Computed values

At the MACE-MPA-0 (machine-learned potential) level, Cd2SSe in P3m1 (P3m1 order with 50% unlike pairs) shows a volume of 28 Å³ per atom.

At the MACE-MPA-0 (machine-learned potential) level, EuGd₂O₃ in No. 44 (+3% strain applied along the [100] axis) shows a volume of 20 Å³ per atom.